According to PBEsol+DMFT, Mn3Ge (I4/mmm, No. 139) (-1% (100) biaxial strain) (remark: not the ground state) has a highest long-lived on-site d-electron moment in the paramagnetic (PM) phase of 1.999 μ_B and a maximum equal-time d-shell moment of 2.613 μ_B.
According to PBEsol+DMFT, ZrNbCN (R3m, No. 160) (constrained to the VZrCN lattice) has a highest long-lived on-site d-electron moment in the paramagnetic (PM) phase of 0.047 μ_B, a maximum equal-time d-shell moment of 1.635 μ_B and a mass enhancement m*/m of 1.048.
According to PBEsol+DMFT, NiMn2Co (P4/mmm, No. 123) (constrained to the CoPt2Ni lattice) has a highest long-lived on-site d-electron moment in the paramagnetic (PM) phase of 3.515 μ_B and a maximum equal-time d-shell moment of 3.680 μ_B.
According to PBEsol+DMFT, Heusler GaMnCo2 (Fm-3m, No. 225) (+0.8% strain applied along the [110] axis) has a highest long-lived on-site d-electron moment in the paramagnetic (PM) phase of 3.286 μ_B and a maximum equal-time d-shell moment of 3.500 μ_B.
According to PBEsol+DMFT, D019 Fe3Sn (P63/mmc) (+1.2% biaxial strain in the (0001) plane) has a highest long-lived on-site d-electron moment in the paramagnetic (PM) phase of 1.933 μ_B and a maximum equal-time d-shell moment of 2.407 μ_B.
At the PBEsol+DMFT level, Sn3TiS5Se3 (P3m1, No. 156) shows a highest long-lived on-site d-electron moment in the paramagnetic (PM) phase of 0.000 μ_B and a maximum equal-time d-shell moment of 1.425 μ_B.
According to PBEsol+DMFT, A15 PtTi3 (under 3 GPa pressure) has a highest long-lived on-site d-electron moment in the paramagnetic (PM) phase of 0.191 μ_B, a maximum equal-time d-shell moment of 1.641 μ_B and a mass enhancement m*/m of 1.202.
At the PBEsol+DMFT level, Cr2HfSiC4 (P3m1, No. 156) shows a highest long-lived on-site d-electron moment in the paramagnetic (PM) phase of 0.295 μ_B, a maximum equal-time d-shell moment of 1.907 μ_B and a mass enhancement m*/m of 1.256.
According to PBEsol+DMFT, Ti2ZrTe6 (P-31m, No. 162) has a highest long-lived on-site d-electron moment in the paramagnetic (PM) phase of 0.117 μ_B, a maximum equal-time d-shell moment of 1.534 μ_B and a mass enhancement m*/m of 1.113.
According to PBEsol+DMFT, RuRhZnSn (F-43m) has a highest long-lived on-site d-electron moment in the paramagnetic (PM) phase of 0.060 μ_B, a maximum equal-time d-shell moment of 1.399 μ_B and a mass enhancement m*/m of 1.158.
According to PBEsol+DMFT, Co2NiAl3 (P4/mmm) has a highest long-lived on-site d-electron moment in the paramagnetic (PM) phase of 0.216 μ_B, a maximum equal-time d-shell moment of 1.323 μ_B and a mass enhancement m*/m of 1.402.
According to PBEsol+DMFT, Fe3GaSi2 (P6/mmm) (+0.8% biaxial strain in the (0001) plane) has a highest long-lived on-site d-electron moment in the paramagnetic (PM) phase of 1.075 μ_B, a maximum equal-time d-shell moment of 1.935 μ_B and a mass enhancement m*/m of 2.752.